BEEF-vdW on rev-vdW-DF2 geometries gives an ordered monolayer of the carboxylic acid C9H18O2 (R-COOH → RCOO* + ½ H2, R = octyl) on uncoated beta-Mo<sub>2</sub>N(001) (3.69 × 10¹⁴ molecules/cm², 2 per cell) (remark: not checked against measurements; r2SCAN+rVV10's magnetism here may be an artefact; the uncoated surface has a lower, rebuilt form) a per-molecule reaction energy ΔE<sub>r</sub> (from the uncoated surface and gaseous reactant, ΔE<sub>r</sub> < 0 favorable) of -2.57 eV.

r²SCAN gives Bi diffusion via vacancies in V<sub>2</sub>N [P-31m, trigonal] (substitutional on the V site, paired with a V vacancy, chemical potentials limited by the elemental phases or spontaneous vacancy formation, competing compounds neglected) (remark: this method missed its lab check; diffusion in real samples may be far faster) a Q with thermal equilibrium vacancies (V-rich limit) of 3.37 eV and a Q with thermal equilibrium vacancies (N-rich limit) of 1.73 eV.

DD-PBE0 on HSE06 geometries gives Au<sub>Al</sub> in α-Al<sub>2</sub>O<sub>3</sub> (charge +1, spin 1/2, about C1 symmetry, nucleus: O with 3 Al at 1.84 to 2.00 Å and 1 Au at 2.16 Å, 2.16 Å from the atom with the most spin) (remark: the sign means little, as η is near 1) a ¹⁷O C<sub>Q</sub> of 3.07 MHz.

RPBE//rev-vdW-DF2 predicts that the reaction consuming 3 HfF₄(g) and 6 (CH₃)₂NNH₂(g) and releasing 6 CH₃NCH₂(g), 2 NH₃(g) and 12 HF(g) per Hf₃N₄(s) formed (remark: this method missed its lab check, putting depositions too far uphill) has a ΔE<sub>rxn</sub> (electronic) of 9.88 eV, a Gibbs reaction energy at 200 °C, all gases at 1 bar each of 1.68 eV, a Gibbs reaction energy at 300 °C, all gases at 1 bar each of 0.18 eV and a Gibbs reaction energy at 400 °C, all gases at 1 bar each of -1.33 eV.